Within r2SCAN+rVV10, the reaction Si3H8(g) + H* → Si2H5* + SiH4(g) (exchange with a surface group; the molecule's Si atom gives one of its own H atoms to the leaving group, and takes the surface's) at a surface Si atom on hydrogen-terminated Si(001)-2×1 surface (A = 2.36 nm² per surface cell) is found to have a length of the new Si-Si bond in the product of 2.35 Å and a length of the new Si-H bond in the product of 1.49 Å.